Computed values

## Cr3O8 (Pnnm)
r²SCAN+U results
elastic stiffness constant C44: 37.3 GPa
elastic stiffness constant C55: 18.3 GPa
elastic stiffness constant C66: 64.7 GPa

## monoclinic Sr3B6O11F2 (P21)
r2SCAN meta-GGA results
elastic stiffness constant C11: 173 GPa
elastic stiffness constant C12: 43.7 GPa
elastic stiffness constant C13: 82.2 GPa
elastic stiffness constant C22: 218 GPa
elastic stiffness constant C23: 67.4 GPa
elastic stiffness constant C33: 97.1 GPa

## orthorhombic Pr2ThS5 (Pnma)
r2SCAN meta-GGA results
elastic stiffness constant C44: 44.5 GPa
elastic stiffness constant C55: 39.6 GPa
elastic stiffness constant C66: 41.0 GPa

## tetragonal Hf3Fe2Pd (P4/mmm)
r2SCAN meta-GGA results
elastic stiffness constant C11: 252 GPa
elastic stiffness constant C12: 98.9 GPa
elastic stiffness constant C13: 107 GPa
elastic stiffness constant C33: 247 GPa
elastic stiffness constant C44: 50.5 GPa
elastic stiffness constant C66: 56.2 GPa

## orthorhombic AgTe2 (Pnnm)
r²SCAN+rVV10 results
elastic stiffness constant C44: 11.0 GPa
elastic stiffness constant C55: 13.7 GPa
elastic stiffness constant C66: 24.3 GPa

## C3H6KNO5 (P21/c)
r²SCAN+rVV10 results
elastic stiffness constant C11: 74.9 GPa
elastic stiffness constant C12: 19.3 GPa
elastic stiffness constant C13: 16.0 GPa
elastic stiffness constant C22: 27.7 GPa
elastic stiffness constant C23: 21.4 GPa
elastic stiffness constant C33: 35.7 GPa

## YSbTe (Pnma)
r²SCAN+rVV10 results
elastic stiffness constant C44: 39.8 GPa
elastic stiffness constant C55: 38.7 GPa
elastic stiffness constant C66: 64.7 GPa

## RbBe2F5 (C2)
r2SCAN meta-GGA results
elastic stiffness constant C44: 16.7 GPa
elastic stiffness constant C55: 20.7 GPa
elastic stiffness constant C66: 20.3 GPa
elastic stiffness constant C15: 5.8 GPa
elastic stiffness constant C25: -15.1 GPa
elastic stiffness constant C35: -0.9 GPa

## Y6Al2CO (Fm-3m)
r2SCAN meta-GGA results
elastic stiffness constant C11: 179 GPa
elastic stiffness constant C12: 40.1 GPa
elastic stiffness constant C44: 63.5 GPa

## monoclinic Mg3MoN4 (C2/m)
r2SCAN meta-GGA results
elastic stiffness constant C46: -3.5 GPa

## monoclinic CoAuF5 (C2/c)
r²SCAN+U results
remark: elastically unstable
elastic stiffness constant C46: -4.2 GPa

## triclinic Ca3CoRhO6 (P-1)
r²SCAN+U results
elastic stiffness constant C44: 57.4 GPa
elastic stiffness constant C55: 62.8 GPa
elastic stiffness constant C66: 61.9 GPa
elastic stiffness constant C14: 8.4 GPa
elastic stiffness constant C15: 6.4 GPa
elastic stiffness constant C16: 6.7 GPa

## monoclinic Mn3Te4 (C2/m)
r2SCAN meta-GGA results
elastic stiffness constant C46: -1.4 GPa

## monoclinic GaBi (gallium bismuthide) (C2/m)
r²SCAN+rVV10 results
elastic stiffness constant C46: 1.2 GPa

## tetragonal RuCu3Zn4 (P4/mmm)
r2SCAN meta-GGA results
elastic stiffness constant C11: 225 GPa
elastic stiffness constant C12: 81.4 GPa
elastic stiffness constant C13: 144 GPa
elastic stiffness constant C33: 158 GPa
elastic stiffness constant C44: 103 GPa
elastic stiffness constant C66: 48.0 GPa

## monoclinic Mg2CrTaO6 (P21/m)
r²SCAN+U results
elastic stiffness constant C11: 312 GPa
elastic stiffness constant C12: 93.3 GPa
elastic stiffness constant C13: 135 GPa
elastic stiffness constant C22: 371 GPa
elastic stiffness constant C23: 104 GPa
elastic stiffness constant C33: 381 GPa

## tetragonal Ca2MgRh4As3 (P-4m2)
r2SCAN meta-GGA results
elastic stiffness constant C11: 151 GPa
elastic stiffness constant C12: 101 GPa
elastic stiffness constant C13: 104 GPa
elastic stiffness constant C33: 182 GPa
elastic stiffness constant C44: 46.4 GPa
elastic stiffness constant C66: 60.2 GPa

## Ga7BN8 (Cm)
r2SCAN meta-GGA results
elastic stiffness constant C11: 438 GPa
elastic stiffness constant C12: 99.8 GPa
elastic stiffness constant C13: 103 GPa
elastic stiffness constant C22: 381 GPa
elastic stiffness constant C23: 135 GPa
elastic stiffness constant C33: 387 GPa

## β-magnesium molybdate (C2/m)
r2SCAN meta-GGA results
elastic stiffness constant C46: -11.4 GPa

## orthorhombic Mn6Co5Ru (Immm)
r2SCAN meta-GGA results
elastic stiffness constant C44: 133 GPa
elastic stiffness constant C55: 71.3 GPa
elastic stiffness constant C66: 134 GPa

## monoclinic Ni2Pt3O8 (C2/m)
r²SCAN+U results
elastic stiffness constant C44: 80.4 GPa
elastic stiffness constant C55: 61.9 GPa
elastic stiffness constant C66: 37.4 GPa
elastic stiffness constant C15: 25.4 GPa
elastic stiffness constant C25: -2.8 GPa
elastic stiffness constant C35: 20.7 GPa

## orthorhombic La2RhSi (Amm2)
r2SCAN meta-GGA results
elastic stiffness constant C44: 18.8 GPa
elastic stiffness constant C55: 19.5 GPa
elastic stiffness constant C66: 14.1 GPa

## tetragonal LaMnRuSi2 (I-4m2)
r2SCAN meta-GGA results
elastic stiffness constant C11: 221 GPa
elastic stiffness constant C12: 83.9 GPa
elastic stiffness constant C13: 81.6 GPa
elastic stiffness constant C33: 158 GPa
elastic stiffness constant C44: 97.2 GPa
elastic stiffness constant C66: 92.6 GPa

## hexagonal LaInS2 (P63/mmc)
r²SCAN+rVV10 results
elastic stiffness constant C11: 68.8 GPa
elastic stiffness constant C12: 33.6 GPa
elastic stiffness constant C13: 29.9 GPa
elastic stiffness constant C33: 67.6 GPa
elastic stiffness constant C44: 17.7 GPa

## monoclinic La2AlCrS6 (P21/c)
r2SCAN meta-GGA results
elastic stiffness constant C11: 112 GPa
elastic stiffness constant C12: 68.2 GPa
elastic stiffness constant C13: 64.5 GPa
elastic stiffness constant C22: 121 GPa
elastic stiffness constant C23: 64.6 GPa
elastic stiffness constant C33: 152 GPa

## hexagonal LaCu4Al6 (P-6m2)
r2SCAN meta-GGA results
elastic stiffness constant C11: 180 GPa
elastic stiffness constant C12: 71.9 GPa
elastic stiffness constant C13: 63.5 GPa
elastic stiffness constant C33: 205 GPa
elastic stiffness constant C44: 78.6 GPa

## tetragonal La2Cu2AsO2S (P4mm)
r2SCAN meta-GGA results
elastic stiffness constant C11: 164 GPa
elastic stiffness constant C12: 55.2 GPa
elastic stiffness constant C13: 57.6 GPa
elastic stiffness constant C33: 106 GPa
elastic stiffness constant C44: 42.0 GPa
elastic stiffness constant C66: 51.8 GPa

## hexagonal Pd2InSb (P-6m2)
r2SCAN meta-GGA results
elastic stiffness constant C11: 138 GPa
elastic stiffness constant C12: 111 GPa
elastic stiffness constant C13: 91.1 GPa
elastic stiffness constant C33: 174 GPa
elastic stiffness constant C44: 58.9 GPa

## hexagonal Ca6RhAu2 (P-62m)
r2SCAN meta-GGA results
elastic stiffness constant C11: 62.7 GPa
elastic stiffness constant C12: 31.5 GPa
elastic stiffness constant C13: 33.3 GPa
elastic stiffness constant C33: 59.7 GPa
elastic stiffness constant C44: 26.1 GPa

## Ti2Ta2Nb5 (P-1)
r2SCAN meta-GGA results
elastic stiffness constant C24: 2.5 GPa
elastic stiffness constant C25: -8.0 GPa
elastic stiffness constant C26: -3.8 GPa
elastic stiffness constant C34: -3.2 GPa
elastic stiffness constant C35: 6.4 GPa
elastic stiffness constant C36: 6.3 GPa

## triclinic C14H20Cl4N2O4U (P-1)
r²SCAN+rVV10 results
elastic stiffness constant C24: 0.7 GPa
elastic stiffness constant C25: 0.0 GPa
elastic stiffness constant C26: -2.6 GPa
elastic stiffness constant C34: -1.8 GPa
elastic stiffness constant C35: -0.7 GPa
elastic stiffness constant C36: -1.9 GPa

## orthorhombic La2NiGaSi2 (Imm2)
r2SCAN meta-GGA results
elastic stiffness constant C11: 140 GPa
elastic stiffness constant C12: 60.9 GPa
elastic stiffness constant C13: 56.7 GPa
elastic stiffness constant C22: 155 GPa
elastic stiffness constant C23: 47.0 GPa
elastic stiffness constant C33: 181 GPa